Calculated properties

Within TM, a Re dopant on a Ge site (Re_{Ge}) in stannite-type Cu2ZnGeTe4 (1 out of 5) is found to have a theoretical E_LUMO − E_HOMO of 0.000 eV.
Nb4Co5NiAl2 (Amm2, No. 38) was studied in MACE-MPA-0 (machine-learned potential) (remark: doubtful: the cell and its end members may not have kept one structure), where its ΔE_mix vs. P63/mmc Nb2Co3Al and P63/mmc Nb2Ni3Al equals -2.695 meV atom⁻¹.
Within r²SCAN+rVV10+SOC, HfPb5O8 (Cccm) (close pair) (remark: doubtful: it includes the strain energy of another functional's geometry) is found to have a pair interaction energy (negative = attractive) of -0.426 eV.
ScRh4Ga3 (Pmmm, No. 47) was studied in r2SCAN, where its lattice constant a equals 3.171 Å, its lattice parameter b equals 4.232 Å and its c-axis length equals 8.448 Å.